Stillinger-Weber (force field) gives SSeZn2 (space group P3m1) (uniaxial ε_[11-20] = +1.5%, ε_⊥ = 0) (remark: without LO-TO splitting) a top zone-centre optical mode of 440 cm-1.